Compound & Symmetry & Case & Method & Remark & Result \\
\hline
AlZrSc & I4mm, No. 107 & - & r²SCAN+SOC & - & density of states N(E) averaged over approximately E$_{F}$ ± 0.4 eV 0.767 states/eV per atom \\
WN$_{2}$(11$\bar{2}$0) surface & P6$_{4}$22, No. 181 & t$_{film}$ = 12.6 Å & r2SCAN & - & mean NN distance 1.800 Å; film thickness t from the outermost nuclear positions 11.71 Å; minimum interatomic distance 1.721 Å \\
GaZnScCa(110) surface & F$\bar{4}$3m, No. 216 & t$_{film}$ = 12.2 Å & r²SCAN+SOC & - & electron work function 3.37 eV \\
RuRh2Pt & I-4m2 & (100) surface, 7.6 Å film & TM & - & electron work function 5.26 eV \\
PdIr$_{8}$(110) surface & I4/mmm, No. 139 & t$_{film}$ = 11.5 Å & PBEsol & - & density of states N(E) averaged over approximately E$_{F}$ ± 0.2 eV 1.155 states/eV per atom \\
ZnAs2F12 & P-1 & - & PET-MAD-S 1.6+D3(BJ) (machine-learned potential) & without LO-TO splitting & top zone-centre optical mode 770 1/cm \\
Pb$_{3}$Sr$_{5}$F & Fmmm, No. 69 & neutral Pb monovacancy (9-fold site), relative to the pure elements, supercell of 36 atoms & r²SCAN+SOC & doubtful: it includes the strain energy of another functional's geometry & defect formation energy 1.51 eV \\
delafossite PdCoO2 & R-3m & - & WC & - & density of states N(E) averaged over approximately E$_{F}$ ± 0.4 eV 0.331 states/eV per atom \\
AlW$_{4}$Nb$_{5}$(101) surface & P4/mmm, No. 123 & t$_{film}$ = 12.7 Å & PBEsol & - & electron work function 3.96 eV \\
ordered Sr$_{0.7}$Ca$_{0.3}$ & P$\bar{1}$, No. 2 & - & PBEsol & - & Debye temperature from elastic constants 144.2 K \\
In$_{2}$ZnIr & P6$_{3}$/mmc, No. 194 & - & HSE12 & - & density of states N(E) averaged over approximately E$_{F}$ ± 0.2 eV 0.176 states/eV per atom \\
AlCo$_{2}$Ta$_{2}$ & P4/mbm, No. 127 & - & AM05 & doubtful: it includes the strain energy of another functional's geometry & heat of formation -0.31 eV atom⁻¹ \\
Pd2Al & - & (001) film, about 15 Å thick, with Au for the outermost Pd & HSE06 & doubtful & electron work function 4.82 eV \\
TaPt & P4/nmm & neutral Ta vacancy, 32-atom cell, Pt-rich & SevenNet-0 (machine-learned potential) & - & defect formation energy 1.09 eV \\
Ni$_{4}$Rh$_{5}$(001) surface & I4/mmm, No. 139 & t$_{film}$ = 3.6 Å & HSE06 & - & DOS spin polarization near E$_{F}$ 3.15 %; largest on-site spin moment 1.383 μB \\
Zr2S3 & R-3 & (11-20) surface, 6.1 Å film & LDA & - & electron work function 4.66 eV \\
Ni$_{3}$Co$_{3}$La$_{3}$As$_{5}$P & Cmme, No. 67 & two dopants in close proximity & HSE06 & - & density of states N(E) averaged over approximately E$_{F}$ ± 0.4 eV 0.354 states/eV per atom \\
Sc2TiO5 & Cmcm & - & r²SCAN+D3(BJ) & - & hole effective mass m$_{h}$* harmonically averaged over directions 1.416 mₑ \\
InZn$_{3}$Y$_{4}$ & R$\bar{3}$m, No. 166 & substitutional Al on the In site, 1 in every 4 substituted & r²SCAN+SOC & doubtful: it includes the strain energy of another functional's geometry & energy of substitution 0.32 eV \\
Ti4Ru5Si & P4/mmm & (101) surface, 11.9 Å film & SCAN+rVV10 & doubtful: it includes the strain energy of another functional's geometry & surface energy per unit area 3.45 J m⁻² \\
ordered Cd$_{0.5}$Zn$_{0.5}$S & I$\bar{4}$m2, No. 119 & substitutional Al on the Zn site, 1 in every 8 substituted & AM05 & doubtful: it includes the strain energy of another functional's geometry & energy of substitution 0.71 eV \\
CrS$_{2}$ & R3m, No. 160 & isolated sheet, 1 monolayer & r²SCAN+D3(BJ) & - & VBM depth below vacuum 6.05 eV \\
2H-NbTe2 & P63/mmc & sheet, 1 layer & BEEF-vdW & - & density of states N(E) averaged over approximately E$_{F}$ ± 0.2 eV 1.069 states/eV per atom \\
cubic Mg$_{2}$Ge & - & substitutional Mo on the Mg site, 1 in every 32 substituted & r2SCAN & - & total magnetic moment per cell 4 μB; largest on-site spin moment 2.560 μB \\
Ca4PbTe5 & I4/mmm & (110) surface, 9.5 Å film & r²SCAN+rVV10 & - & surface energy per unit area 0.45 J m⁻² \\
Ag4CuIn & P3m1 & (11-20) surface, 7.3 Å film & AM05 & - & electron work function 3.99 eV \\
AlPt$_{5}$(110) surface & P4/mmm, No. 123 & t$_{film}$ = 3.9 Å & PBEsol & - & calculated E$_{gap}$ 0.00 eV \\
Cu$_{2}$LiKBr$_{4}$(001) surface & I222, No. 23 & t$_{film}$ = 8.3 Å & GW (G₀W₀@r²SCAN) & - & calculated E$_{gap}$ 5.04 eV \\
ordered BaIn$_{3.5}$Al$_{0.5}$ & P$\bar{4}$m2, No. 115 & neutral In monovacancy (site 3 of 5), cell size N$_{atoms}$ = 30 & SOGGA11 & - & density of states N(E) averaged over approximately E$_{F}$ ± 0.4 eV 0.344 states/eV per atom \\
Ga$_{2}$Cu$_{2}$ZrY(11$\bar{2}$0) surface & P$\bar{6}$m2, No. 187 & t$_{film}$ = 8.5 Å & PBEsol & - & electron work function 4.11 eV \\
ReSrO$_{3}$(110) surface & C2/m, No. 12 & t$_{film}$ = 15.6 Å & LAK & - & electron affinity χ 2.53 eV \\
ZnCaAs(010) surface & C2/m, No. 12 & t$_{film}$ = 10.5 Å & r2SCAN & - & calculated E$_{gap}$ 0.63 eV \\